First-principles data

Crystal, Space group, Method, Result, experiment
BaPdSe2S4, P42/m, r²SCAN+rVV10, ρ 4.34 g/cc; energy relative to competing phases 43 meV per atom; cohesive energy per atom 3.79 eV per atom, -
monoclinic Cd3C2O5(CO3)2, "C2, No. 5", r2SCAN, ρ 4.48 g/cc; energy relative to competing phases 66 meV per atom; cohesive energy per atom 5.02 eV per atom, -
monoclinic Ag2FeO3, "C2, No. 5", r2SCAN, ρ 6.92 g/cc; energy relative to competing phases 43 meV per atom; cohesive energy per atom 3.91 eV per atom; N(E_F) 0.08 per eV per atom, -
trigonal Li2ZrP2, "P-3m1, No. 164", r²SCAN+rVV10, ρ 3.28 g/cc; energy relative to competing phases -15 meV per atom; cohesive energy per atom 4.35 eV per atom, -
TlLaOSe, P21/m, r2SCAN, ρ 6.83 g/cc; energy relative to competing phases 137 meV per atom; cohesive energy per atom 5.00 eV per atom, -
hexagonal TlNi2SbTe2, "P63/mmc, No. 194", r2SCAN, ρ 8.28 g/cc; cohesive energy per atom 3.32 eV per atom; N(E_F) 0.62 per eV per atom, -
KBaCo2O4, I-4, r²SCAN+U, ρ 4.96 g/cc, -
cubic VReGa8, "Pm-3m, No. 221", r2SCAN, ρ 7.00 g/cc; energy relative to competing phases -42 meV per atom; cohesive energy per atom 3.70 eV per atom; N(E_F) 0.13 per eV per atom, -
tetragonal PdHg2Pb2, "P4/mnc, No. 128", r2SCAN, ρ 12.15 g/cc; energy relative to competing phases 98 meV per atom; cohesive energy per atom 2.18 eV per atom; N(E_F) 0.36 per eV per atom, -
triclinic NbI5, "P-1, No. 2", r²SCAN+rVV10, ρ 5.23 g/cc; energy relative to competing phases -47 meV per atom; cohesive energy per atom 2.87 eV per atom, NbI5 (phase not stated): density = 5.11 g/cm³
CsMnBr4, C2221, r²SCAN+U, ρ 3.33 g/cc; energy relative to competing phases 122 meV per atom, -
Cs2KLaF6, Fm-3m, r2SCAN, ρ 4.05 g/cc; energy relative to competing phases 34 meV per atom; cohesive energy per atom 4.67 eV per atom, -